cleavage of the Si–Ge bond by aqueous HF2⁻ in the Si(OH)3-Ge(SiH3)3 cluster model of SiGe, explicit solvation by 3 further H2O, 1 mol dm⁻³ etchant, by an associative mechanism by ωB97M-V/SMD//B3LYP-D4 (remark: this method missed its lab check; ωB97M-V's barriers for Ge and SiGe are far above those from measured etch rates) → gas-phase electronic component of the free-energy barrier at 25 °C -108.7 kJ mol⁻¹, continuum solvation contribution to the Gibbs energy of activation at 25 °C 86.7 kJ mol⁻¹, zero-point component ΔE_ZPE of the Gibbs activation energy at 25 °C 10.6 kJ mol⁻¹, thermal enthalpy term in the activation free energy at 25 °C -3.8 kJ mol⁻¹, entropic barrier −TΔS‡ at 25 °C 62.8 kJ mol⁻¹
cleavage of the Al–N bond by aqueous OH⁻ in the Al(NH2)2(NH3)-NHAl(NH2)2(NH3) cluster model of AlN, hydrolysis reaction, 3 additional explicit waters, etchant concentration 1 mol/L by ωB97M-V/SMD//B3LYP-D4 (remark: this method missed its lab check; a structure keeps a stray imaginary mode; the metal has fewer neighbors than in many solids, so may react far more easily than its film; the metal may hold too few waters; ωB97M-V's barriers on metals are below measured ones; forms with a further bridge, which can be much lower, were left out) → gas-phase electronic component of the free-energy barrier at 25 °C 39.4 kJ mol⁻¹, continuum solvation contribution to the Gibbs energy of activation at 25 °C -3.2 kJ mol⁻¹, zero-point component ΔE_ZPE of the Gibbs activation energy at 25 °C -3.1 kJ mol⁻¹, thermal enthalpy term in the activation free energy at 25 °C -2.3 kJ mol⁻¹, entropic barrier −TΔS‡ at 25 °C 5.2 kJ mol⁻¹
reaction SiF3-Si(OH)3 + HF (Si-Si cleavage, aqueous, Si cluster model), explicit solvation by 3 further H2O, 1 mol dm⁻³ etchant, by an associative mechanism by ωB97M-V/SMD//B3LYP-D4 (remark: this method missed its lab check) → gas-phase electronic component of the free-energy barrier at 25 °C 122.6 kJ mol⁻¹, continuum solvation contribution to the Gibbs energy of activation at 25 °C -42.9 kJ mol⁻¹, zero-point component ΔE_ZPE of the Gibbs activation energy at 25 °C -1.6 kJ mol⁻¹, thermal enthalpy term in the activation free energy at 25 °C -1.2 kJ mol⁻¹, entropic barrier −TΔS‡ at 25 °C 1.7 kJ mol⁻¹
Si–N bond-breaking reaction between H2F3⁻ and a cluster mimicking silicon nitride (Si(OH)3-NHSi(OH)3) under aqueous conditions, explicit solvation by 3 further H2O, 1 mol dm⁻³ etchant, by an associative mechanism by ωB97M-V/SMD//B3LYP-D4 (remark: this method missed its lab check; ωB97M-V's Si-N barriers are far below those from measured etch rates) → gas-phase electronic component of the free-energy barrier at 25 °C -129.3 kJ mol⁻¹, continuum solvation contribution to the Gibbs energy of activation at 25 °C 82.2 kJ mol⁻¹, zero-point component ΔE_ZPE of the Gibbs activation energy at 25 °C 20.8 kJ mol⁻¹, thermal enthalpy term in the activation free energy at 25 °C -5.5 kJ mol⁻¹, entropic barrier −TΔS‡ at 25 °C 69.1 kJ mol⁻¹
the aqueous cleavage of the Si-N bond of Si(NH2)F2-N(SiH3)2 (a cluster model of silicon nitride) by water (helped by H3PO4), 3 further explicit waters, etchant at 1 mol/L, associative path by ωB97M-V/SMD//B3LYP-D4 (remark: this method missed its lab check; probably overstates the barrier, as another protonated group would leave first; another of the molecules may react from a side branch more easily; ωB97M-V's Si-N barriers are far below those from measured etch rates) → gas-phase electronic component of the free-energy barrier at 25 °C 4.7 kJ mol⁻¹, continuum solvation contribution to the Gibbs energy of activation at 25 °C 59.0 kJ mol⁻¹, zero-point component ΔE_ZPE of the Gibbs activation energy at 25 °C -12.2 kJ mol⁻¹, thermal enthalpy term in the activation free energy at 25 °C -0.8 kJ mol⁻¹, entropic barrier −TΔS‡ at 25 °C 0.2 kJ mol⁻¹
HF2⁻-induced cleavage of the In-O bond in the In(OH)2(H2O)-OSn(OH)3 cluster model of an In, Ga, Zn or Sn oxide (e.g. IGZO or ITO), in aqueous solution, 1 M etchant, 3 more waters treated explicitly, bond from the metal to the incoming group forms first by ωB97M-V/SMD//B3LYP-D4 (remark: this method missed its lab check; the metal has fewer neighbors than in many solids, so may react far more easily than its film; the metal may hold too few waters; ωB97M-V's barriers on metals are below measured ones; forms with a further bridge, which can be much lower, were left out) → gas-phase electronic component of the free-energy barrier at 25 °C 14.9 kJ mol⁻¹, continuum solvation contribution to the Gibbs energy of activation at 25 °C 41.7 kJ mol⁻¹, zero-point component ΔE_ZPE of the Gibbs activation energy at 25 °C -3.4 kJ mol⁻¹, thermal enthalpy term in the activation free energy at 25 °C -1.3 kJ mol⁻¹, entropic barrier −TΔS‡ at 25 °C 1.8 kJ mol⁻¹
aqueous reaction in which F⁻ breaks the Ge-Ge bond of the Ge model cluster Ge(OH)2F-GeH3, explicit solvation by 3 further H2O, 1 mol dm⁻³ etchant, by an associative mechanism by ωB97M-V/SMD//B3LYP-D4 (remark: this method missed its lab check; B3LYP-D4 and ωB97M-V disagree, so the saddle may be misplaced; a lower path may exist; ωB97M-V's barriers for Ge and SiGe are far above those from measured etch rates) → gas-phase electronic component of the free-energy barrier at 25 °C -28.8 kJ mol⁻¹, continuum solvation contribution to the Gibbs energy of activation at 25 °C 94.5 kJ mol⁻¹, zero-point component ΔE_ZPE of the Gibbs activation energy at 25 °C 10.9 kJ mol⁻¹, thermal enthalpy term in the activation free energy at 25 °C -6.0 kJ mol⁻¹, entropic barrier −TΔS‡ at 25 °C 69.6 kJ mol⁻¹
Si-Ge bond oxidation of the SiGe model cluster Si(OH)3-GeH3 by aqueous peroxyacetic acid/HF, 3 extra explicit H2O, preassociated etchant at 1 mol/L, multistep oxidation by ωB97M-V/SMD//B3LYP-D4 (remark: this method missed its lab check; ωB97M-V's barriers for Ge and SiGe are far above those from measured etch rates) → gas-phase electronic component of the free-energy barrier at 25 °C 40.2 kJ mol⁻¹, continuum solvation contribution to the Gibbs energy of activation at 25 °C -19.4 kJ mol⁻¹, zero-point component ΔE_ZPE of the Gibbs activation energy at 25 °C 8.6 kJ mol⁻¹, thermal enthalpy term in the activation free energy at 25 °C -2.5 kJ mol⁻¹, entropic barrier −TΔS‡ at 25 °C 58.6 kJ mol⁻¹
aqueous Sc(OH)F(H2O)-NHSc(OH)2(H2O) + H3PO4 reaction (Sc–N cleavage, ScN cluster model), 1 M etchant, 3 more waters treated explicitly, bond from the metal to the incoming group forms first by ωB97M-V/SMD//B3LYP-D4 (remark: this method missed its lab check; the metal has fewer neighbors than in many solids, so may react far more easily than its film; the metal may hold too few waters; ωB97M-V's barriers on metals are below measured ones; forms with a further bridge, which can be much lower, were left out) → gas-phase electronic component of the free-energy barrier at 25 °C 12.4 kJ mol⁻¹, continuum solvation contribution to the Gibbs energy of activation at 25 °C 39.9 kJ mol⁻¹, zero-point component ΔE_ZPE of the Gibbs activation energy at 25 °C 1.1 kJ mol⁻¹, thermal enthalpy term in the activation free energy at 25 °C -3.2 kJ mol⁻¹, entropic barrier −TΔS‡ at 25 °C 4.3 kJ mol⁻¹
aqueous oxidation of the Si-Si bond of Si(OH)3-SiH2CH3 (a cluster model of carbon-doped silicon) by peracetic acid, 3 more waters included explicitly, 1 mol dm⁻³ etchant, oxidation proceeds stepwise by ωB97M-V/SMD//B3LYP-D4 (remark: this method missed its lab check) → gas-phase electronic component of the free-energy barrier at 25 °C 15.3 kJ mol⁻¹, continuum solvation contribution to the Gibbs energy of activation at 25 °C -2.6 kJ mol⁻¹, zero-point component ΔE_ZPE of the Gibbs activation energy at 25 °C 6.8 kJ mol⁻¹, thermal enthalpy term in the activation free energy at 25 °C -0.9 kJ mol⁻¹, entropic barrier −TΔS‡ at 25 °C 55.2 kJ mol⁻¹
cleavage of the Si–O bond by aqueous NH2O⁻ in the Si(OSiH3)3-OH cluster model of SiO2, explicit solvation by 3 further H2O, 1 mol dm⁻³ etchant, by an associative mechanism by ωB97M-V/SMD//B3LYP-D4 (remark: this method missed its lab check) → gas-phase electronic component of the free-energy barrier at 25 °C 64.6 kJ mol⁻¹, continuum solvation contribution to the Gibbs energy of activation at 25 °C 7.2 kJ mol⁻¹, zero-point component ΔE_ZPE of the Gibbs activation energy at 25 °C -1.2 kJ mol⁻¹, thermal enthalpy term in the activation free energy at 25 °C -5.4 kJ mol⁻¹, entropic barrier −TΔS‡ at 25 °C 18.1 kJ mol⁻¹
Si–O bond cleavage in SiF3-OSi(OH)3 (a cluster model of SiO2) by F⁻ in aqueous solution, no explicit water beyond the model, etchant concentration 1 mol·L⁻¹, associative mechanism by ωB97M-V/SMD//B3LYP-D4 (remark: this method missed its lab check; rough, as its top isn't a saddle; with so few waters the barrier may be far off) → gas-phase electronic component of the free-energy barrier at 25 °C 228.7 kJ mol⁻¹, continuum solvation contribution to the Gibbs energy of activation at 25 °C -74.7 kJ mol⁻¹, zero-point component ΔE_ZPE of the Gibbs activation energy at 25 °C -4.4 kJ mol⁻¹, thermal enthalpy term in the activation free energy at 25 °C 4.4 kJ mol⁻¹, entropic barrier −TΔS‡ at 25 °C -11.0 kJ mol⁻¹